Relaxed structures from a DFT study of In on P's site at the P core of the 30° Shockley partial in InP (F-43m)

They can include metastable forms and reference structures, such as a clean host or a free molecule. Learned potentials proposed many of the starting structures, and made any amorphous part.

The defect in the dipole's cell (In289P287, charge -1, net moment 1 μB), relaxed in r2SCAN:
576
Lattice="22.3452 -20.4671 0.9988 21.172 20.4671 -0.9253 0 0 16.707" pbc="T T T"
P 13.008 9.807 -0.409
In 27.55 7.21 -0.257
P 27.513 9.762 -0.256
In 15.438 10.641 -0.277
In 29.91 10.634 -0.345
P 17.901 6.393 -0.23
P 25.143 6.367 -0.196
In 20.317 7.229 -0.194
P 20.288 9.785 -0.207
In 22.701 10.63 -0.202
P 15.469 13.201 -0.249
P 22.702 13.186 -0.16
In 17.894 14.047 -0.17
In 25.111 14.038 -0.193
In 25.217 3.814 -0.137
P 17.968 16.603 -0.074
P 25.148 16.594 -0.107
In 20.394 17.469 -0.051
In 15.816 0.431 0.02
In 22.936 0.412 0.021
P 13.465 -0.434 0.122
In 27.993 -2.979 0.233
In 13.475 -3.002 0.288
P 30.528 -7.221 0.39
P 32.975 -3.737 0.368
In 11.188 -6.569 0.453
In 32.949 -6.316 0.482
P 11.183 -4.076 0.487
P 8.741 -7.3 0.622
In 6.384 -3.007 0.769
In 35.417 -2.926 0.85
P 6.525 -0.44 0.91
In 4.157 0.441 1.001
P 42.964 -0.44 1.107
In 40.572 0.426 1.171
P 35.621 -0.396 1.282
P 4.424 2.994 1.253
In 6.867 3.844 1.309
P 6.926 6.406 1.421
In 9.899 -0.638 1.534
In 35.929 3.88 1.52
P 35.973 6.429 1.557
In 9.366 7.219 1.614
P 11.943 3.069 1.724
P 33.523 3.122 1.69
In 31.148 7.279 1.702
P 31.13 9.821 1.73
In 11.797 10.684 1.663
In 14.353 3.898 1.842
P 14.273 6.448 1.762
P 28.763 6.378 1.827
In 16.695 7.263 1.849
P 16.668 9.815 1.824
In 26.294 10.588 1.84
In 28.826 3.82 1.888
P 21.518 6.368 1.903
In 23.929 7.206 1.893
P 23.886 9.757 1.885
In 19.087 10.648 1.881
P 26.267 13.131 1.882
P 19.099 13.203 1.922
In 21.515 14.051 1.938
P 31.263 -0.454 1.976
P 19.18 2.974 1.951
P 26.427 2.966 1.956
In 21.591 3.815 1.967
P 21.573 16.608 2.034
In 23.989 17.47 2.005
P 24.173 -0.442 2.106
In 19.333 0.423 2.124
In 26.573 0.413 2.069
P 16.935 -0.424 2.168
In 12.247 0.569 2.169
P 19.535 -17.482 2.301
In 21.943 -16.62 2.255
P 22.01 -14.061 2.338
In 24.426 -13.21 2.345
In 21.989 -6.391 2.336
P 21.923 -3.837 2.257
In 17.075 -2.978 2.289
In 24.335 -2.993 2.267
In 33.508 0.657 2.332
In 17.201 -13.192 2.397
P 17.201 -10.638 2.422
P 24.446 -10.65 2.373
In 19.607 -9.792 2.374
In 26.866 -9.801 2.418
P 19.579 -7.237 2.352
P 26.854 -7.243 2.384
In 14.735 -6.392 2.438
P 14.681 -3.836 2.385
P 29.23 -3.835 2.355
In 31.651 -2.95 2.393
In 29.276 -6.391 2.459
In 9.866 -3.153 2.533
P 31.729 -10.671 2.56
In 12.375 -9.826 2.56
P 12.351 -7.284 2.593
P 34.164 -7.208 2.599
In 7.498 -6.518 2.726
In 36.6 -6.393 2.828
P 7.486 -4.002 2.814
P 36.66 -3.835 2.92
In 39.109 -3.007 3.02
In 7.829 0.532 3.019
P 3 -0.435 3.097
P 39.373 -0.459 3.24
In 0.608 0.434 3.156
In 36.982 0.371 3.351
P 8.097 3.053 3.443
P 37.103 2.954 3.571
In 10.582 3.768 3.749
P 10.586 6.352 3.736
In 34.777 7.26 3.662
In 32.381 3.981 3.806
P 32.347 6.507 3.795
In 13.005 7.236 3.833
P 13.009 9.808 3.774
In 29.927 10.635 3.838
In 27.556 7.225 3.919
P 27.522 9.777 3.92
In 15.435 10.649 3.903
P 15.458 13.211 3.931
P 15.534 2.978 3.967
P 30.036 2.963 3.963
In 17.956 3.821 4.027
In 25.216 3.817 4.037
P 17.892 6.381 3.951
P 25.15 6.371 3.979
In 20.31 7.223 3.988
P 20.286 9.781 3.972
In 22.7 10.63 3.978
P 22.708 13.188 4.019
In 17.885 14.047 4.013
In 25.12 14.043 3.984
In 30.122 0.385 4.105
P 22.814 2.967 4.062
P 17.947 16.604 4.116
P 25.169 16.604 4.078
In 20.369 17.469 4.13
P 27.731 -0.452 4.195
P 20.578 -0.438 4.198
In 15.673 0.424 4.236
In 22.97 0.416 4.184
P 23.14 -17.474 4.341
In 25.564 -16.615 4.346
In 20.708 -2.99 4.339
In 18.321 -16.629 4.397
P 25.635 -14.054 4.437
In 20.799 -13.209 4.43
P 23.206 -7.242 4.432
In 18.369 -6.393 4.442
P 18.307 -3.839 4.366
P 25.561 -3.845 4.374
In 27.98 -2.993 4.417
P 13.246 -0.418 4.354
P 18.392 -14.066 4.472
In 28.058 -13.2 4.504
P 20.813 -10.649 4.46
P 28.091 -10.636 4.518
In 15.998 -9.796 4.52
In 23.227 -9.8 4.456
P 15.968 -7.245 4.505
In 25.624 -6.399 4.461
P 32.989 -3.725 4.542
In 13.441 -2.978 4.451
P 13.604 -10.667 4.615
In 30.519 -9.787 4.629
P 30.532 -7.214 4.567
In 11.122 -6.4 4.675
In 32.952 -6.307 4.658
P 11.054 -3.838 4.693
P 8.733 -7.288 4.805
In 6.417 -3.024 4.913
In 35.457 -2.969 5.02
P 6.655 -0.447 5.07
In 33.594 0.649 5.13
In 4.247 0.437 5.177
P 42.892 -0.438 5.288
In 40.501 0.428 5.37
P 4.436 2.996 5.434
P 35.84 -0.472 5.484
In 6.861 3.882 5.52
P 6.921 6.434 5.614
In 35.956 3.887 5.676
P 35.983 6.433 5.736
In 9.364 7.232 5.794
In 11.796 10.688 5.841
P 11.834 2.894 5.918
P 33.567 3.099 5.862
P 14.229 6.365 5.942
In 31.143 7.284 5.904
P 31.133 9.823 5.918
In 14.267 3.797 6.024
In 28.815 3.825 6.03
P 28.758 6.382 6.002
In 16.656 7.218 6.024
P 16.648 9.78 5.997
In 26.313 10.616 6.017
P 19.195 2.976 6.125
P 26.418 2.966 6.13
In 21.605 3.821 6.143
P 21.53 6.376 6.079
In 23.941 7.219 6.067
P 23.904 9.774 6.061
In 19.07 10.626 6.057
P 19.091 13.185 6.095
P 26.299 13.169 6.062
In 21.505 14.042 6.112
P 31.469 -0.382 6.18
P 21.562 16.601 6.203
In 23.971 17.474 6.172
P 16.985 -0.438 6.279
P 24.148 -0.446 6.296
In 19.372 0.424 6.267
In 26.537 0.414 6.269
In 21.927 -16.616 6.432
P 21.921 -3.839 6.44
In 17.091 -2.992 6.445
In 24.333 -2.995 6.448
P 19.516 -17.48 6.477
P 22.004 -14.057 6.514
In 24.419 -13.199 6.522
P 24.446 -10.64 6.549
P 19.58 -7.237 6.534
In 21.99 -6.394 6.516
P 14.7 -3.857 6.509
P 29.257 -3.811 6.529
In 12.106 0.397 6.534
In 17.209 -13.19 6.572
P 17.204 -10.637 6.603
In 19.611 -9.792 6.553
In 26.868 -9.791 6.599
P 26.864 -7.231 6.561
In 14.754 -6.411 6.595
In 29.288 -6.373 6.635
In 31.68 -2.905 6.569
P 31.727 -10.662 6.74
In 12.383 -9.85 6.704
P 12.371 -7.311 6.7
P 34.161 -7.206 6.777
In 7.53 -6.457 6.905
In 9.932 -3.123 6.897
In 36.596 -6.396 7.019
P 7.525 -3.91 7.007
P 36.646 -3.84 7.129
In 39.086 -2.992 7.209
P 2.973 -0.43 7.222
In 0.589 0.439 7.295
In 7.668 0.444 7.256
P 39.312 -0.441 7.459
In 36.921 0.45 7.604
P 8.084 2.968 7.6
P 9.928 -0.639 7.729
P 37.103 3.003 7.76
In 34.769 7.26 7.839
In 10.559 3.746 7.94
P 10.572 6.329 7.907
P 13.003 9.794 7.947
In 32.368 3.893 7.955
P 32.358 6.445 7.963
In 12.994 7.219 8.008
In 29.913 10.638 8.014
P 15.553 2.976 8.134
P 30 2.996 8.129
P 17.895 6.388 8.124
In 27.553 7.216 8.098
P 20.285 9.782 8.148
P 27.517 9.771 8.098
In 15.432 10.632 8.079
P 15.463 13.193 8.106
In 30.176 0.45 8.21
P 22.816 2.967 8.242
In 17.966 3.834 8.193
In 25.221 3.818 8.217
P 25.146 6.372 8.158
In 20.314 7.227 8.161
In 22.7 10.628 8.153
P 22.7 13.184 8.195
In 17.887 14.041 8.185
In 25.108 14.033 8.16
P 25.129 16.588 8.248
P 27.782 -0.435 8.342
P 17.957 16.598 8.281
In 20.378 17.468 8.306
P 20.549 -0.434 8.387
In 15.856 0.439 8.373
In 22.948 0.414 8.374
P 23.131 -17.471 8.512
In 25.553 -16.607 8.516
P 18.296 -3.836 8.546
P 25.572 -3.835 8.55
In 20.7 -2.986 8.517
P 13.521 -0.486 8.467
In 18.332 -16.618 8.583
P 25.628 -14.048 8.611
In 20.802 -13.204 8.61
P 20.818 -10.645 8.638
In 23.231 -9.796 8.636
P 23.213 -7.238 8.609
In 18.364 -6.392 8.621
In 25.63 -6.391 8.637
In 13.548 -3.043 8.629
In 27.993 -2.978 8.587
P 18.395 -14.058 8.652
In 28.05 -13.194 8.695
P 28.085 -10.632 8.703
In 15.989 -9.8 8.698
P 15.96 -7.244 8.686
P 30.526 -7.215 8.747
P 32.975 -3.735 8.722
P 13.587 -10.657 8.795
In 30.515 -9.787 8.809
In 11.182 -6.58 8.826
In 32.948 -6.313 8.838
P 11.229 -4.064 8.834
P 8.74 -7.289 8.976
In 6.35 -3.012 9.102
In 35.417 -2.925 9.204
P 6.386 -0.448 9.248
In 4.055 0.47 9.364
P 42.938 -0.44 9.463
In 40.552 0.427 9.526
P 35.625 -0.395 9.636
P 4.406 3.007 9.612
In 6.863 3.831 9.684
P 6.92 6.393 9.786
In 35.931 3.874 9.873
P 35.978 6.422 9.91
P 9.976 -0.649 9.977
P 33.525 3.119 10.044
In 9.359 7.213 9.971
In 11.793 10.678 10.017
P 11.892 2.923 10.066
P 14.244 6.384 10.114
In 31.15 7.279 10.056
P 31.134 9.823 10.085
In 14.303 3.824 10.194
In 28.828 3.823 10.242
P 28.765 6.381 10.181
In 16.668 7.228 10.203
In 23.939 7.223 10.246
P 16.653 9.787 10.177
P 23.907 9.779 10.238
In 19.074 10.632 10.235
In 26.316 10.625 10.194
P 26.309 13.18 10.233
P 31.263 -0.454 10.331
P 19.187 2.977 10.301
P 26.429 2.968 10.31
In 21.598 3.823 10.318
P 21.527 6.378 10.255
P 19.091 13.19 10.275
In 21.507 14.043 10.293
In 26.576 0.415 10.424
P 21.561 16.6 10.387
In 23.973 17.465 10.361
P 16.964 -0.43 10.514
P 24.177 -0.441 10.462
In 12.248 0.405 10.467
In 19.356 0.427 10.475
In 21.931 -16.614 10.612
P 21.924 -3.836 10.613
In 17.104 -2.985 10.64
In 24.337 -2.991 10.622
P 19.525 -17.481 10.656
P 22.002 -14.056 10.694
In 24.417 -13.204 10.704
P 24.441 -10.645 10.729
In 19.61 -9.793 10.728
P 19.582 -7.238 10.708
P 26.851 -7.236 10.742
In 21.992 -6.391 10.691
P 14.717 -3.858 10.74
P 29.229 -3.833 10.71
In 31.65 -2.949 10.747
In 33.51 0.654 10.687
In 17.203 -13.194 10.751
P 17.204 -10.639 10.778
In 26.859 -9.793 10.781
In 14.758 -6.413 10.788
In 29.274 -6.388 10.815
In 9.971 -3.121 10.818
P 31.724 -10.677 10.915
In 12.384 -9.844 10.908
P 12.372 -7.302 10.936
P 34.161 -7.214 10.953
In 7.541 -6.438 11.076
P 7.561 -3.887 11.14
In 36.596 -6.397 11.183
In 7.824 0.419 11.172
P 36.656 -3.839 11.276
In 39.104 -3.009 11.377
P 2.942 -0.44 11.453
In 0.565 0.439 11.517
P 39.37 -0.461 11.602
In 36.981 0.37 11.711
P 8.144 2.924 11.749
P 37.101 2.953 11.929
In 34.781 7.253 12.014
In 10.604 3.732 12.101
P 10.584 6.319 12.078
P 32.349 6.506 12.147
P 13.006 9.793 12.124
In 32.382 3.98 12.159
In 13.002 7.218 12.185
In 29.928 10.652 12.186
P 15.535 2.975 12.317
P 30.037 2.964 12.317
P 17.892 6.379 12.303
P 25.153 6.377 12.331
In 20.31 7.224 12.339
In 27.558 7.233 12.27
P 20.288 9.782 12.323
P 27.526 9.787 12.274
In 15.431 10.64 12.255
In 22.703 10.633 12.33
P 15.456 13.203 12.283
In 25.128 14.047 12.337
P 22.816 2.971 12.414
In 17.957 3.821 12.375
In 25.218 3.821 12.39
P 22.716 13.191 12.369
In 17.882 14.043 12.366
P 25.187 16.606 12.417
In 22.974 0.419 12.539
In 30.122 0.386 12.459
P 17.946 16.601 12.47
In 20.368 17.466 12.487
P 27.731 -0.451 12.55
P 20.582 -0.436 12.556
In 15.689 0.425 12.563
P 23.129 -17.471 12.696
In 25.552 -16.608 12.706
P 18.311 -3.838 12.731
P 25.559 -3.841 12.731
In 20.712 -2.988 12.696
P 13.275 -0.446 12.656
In 18.317 -16.628 12.755
P 18.389 -14.065 12.83
P 25.628 -14.05 12.794
In 20.796 -13.207 12.789
P 20.811 -10.647 12.818
In 23.224 -9.798 12.815
P 23.204 -7.24 12.79
In 18.374 -6.392 12.798
In 25.621 -6.395 12.818
In 13.482 -3.002 12.809
In 27.979 -2.992 12.773
In 28.055 -13.207 12.865
P 28.089 -10.642 12.874
In 16.001 -9.797 12.877
P 15.973 -7.245 12.87
P 30.53 -7.216 12.92
P 32.988 -3.726 12.896
P 13.611 -10.676 12.965
In 30.516 -9.789 12.983
In 11.133 -6.405 12.996
In 32.951 -6.309 13.011
P 11.086 -3.836 12.992
P 8.737 -7.267 13.153
In 6.431 -3 13.274
P 6.663 -0.437 13.324
In 35.455 -2.97 13.376
In 4.252 0.432 13.482
In 33.594 0.649 13.485
P 42.889 -0.442 13.661
In 40.499 0.428 13.734
P 35.84 -0.473 13.842
P 4.447 2.986 13.774
In 6.896 3.812 13.839
P 6.935 6.381 13.945
In 35.955 3.889 14.033
P 35.981 6.435 14.094
In 9.366 7.215 14.138
P 33.567 3.099 14.217
In 11.794 10.683 14.19
P 11.868 2.916 14.261
P 14.24 6.378 14.295
In 31.142 7.288 14.253
P 16.653 9.787 14.35
P 31.131 9.826 14.264
In 14.288 3.813 14.383
In 28.815 3.826 14.382
P 21.53 6.376 14.43
P 28.758 6.383 14.352
In 16.665 7.226 14.379
In 23.941 7.219 14.42
P 23.904 9.774 14.414
In 19.075 10.631 14.409
In 26.313 10.618 14.372
P 19.097 13.189 14.446
P 26.301 13.169 14.416
P 31.469 -0.383 14.534
P 19.194 2.977 14.476
P 26.417 2.967 14.483
In 21.603 3.821 14.495
In 21.513 14.046 14.463
In 23.996 17.473 14.521
P 16.968 -0.43 14.628
In 19.359 0.425 14.619
In 26.536 0.414 14.624
P 21.58 16.604 14.552
P 24.146 -0.445 14.653
P 19.515 -17.48 14.833
In 21.925 -16.616 14.79
P 21.919 -3.837 14.8
In 17.082 -2.984 14.803
In 24.33 -2.993 14.805
In 12.119 0.405 14.793
P 22.002 -14.057 14.871
In 17.207 -13.188 14.93
In 24.417 -13.2 14.882
P 24.445 -10.641 14.904
In 19.608 -9.789 14.911
P 19.576 -7.234 14.894
P 26.863 -7.231 14.915
In 21.987 -6.392 14.874
P 14.689 -3.842 14.897
P 29.256 -3.812 14.882
In 31.679 -2.906 14.923
P 17.202 -10.635 14.964
In 12.383 -9.85 15.046
In 26.866 -9.792 14.952
P 12.37 -7.313 15.029
In 14.747 -6.399 14.953
In 29.287 -6.374 14.989
P 31.728 -10.676 15.086
P 34.16 -7.211 15.128
In 9.946 -3.134 15.195
In 7.531 -6.451 15.268
In 36.595 -6.398 15.371
P 7.533 -3.91 15.356
P 36.647 -3.842 15.482
In 7.708 0.439 15.509
In 39.087 -2.993 15.564
P 9.965 -0.643 15.65
P 3.026 -0.432 15.566
In 0.63 0.433 15.649
P 39.312 -0.442 15.821
In 36.922 0.451 15.962
P 8.111 2.96 15.95
P 37.103 3.004 16.117
In 34.764 7.271 16.194
In 10.586 3.756 16.286
In 32.366 3.897 16.307
P 10.581 6.341 16.254
P 32.355 6.448 16.314
In 13.002 7.234 16.359
P 15.56 2.983 16.493
P 29.999 2.997 16.482
In 17.969 3.837 16.546
In 30.176 0.451 16.563
P 22.811 2.965 16.596
P 20.533 -0.432 16.742
P 27.782 -0.435 16.695
P 23.144 -17.475 16.861
In 18.333 -16.618 16.939
In 25.57 -16.62 16.865
P 18.283 -3.829 16.907
P 25.573 -3.836 16.904
In 20.689 -2.985 16.873
P 18.395 -14.058 17.008
P 25.637 -14.059 16.96
In 20.802 -13.204 16.967
In 28.064 -13.213 17.025
P 20.818 -10.646 16.993
P 28.091 -10.647 17.045
In 23.231 -9.796 16.991
P 15.947 -7.234 17.048
P 23.213 -7.239 16.964
In 18.352 -6.385 16.978
In 25.63 -6.392 16.991
In 15.981 -9.79 17.055
P 13.578 -10.643 17.15
In 30.518 -9.794 17.156
